DFT results

r²SCAN+rVV10 gives Sn4Se3S (Pmn21) a band centre from the valence band top (filled shells, S 3p) of -3.57 eV.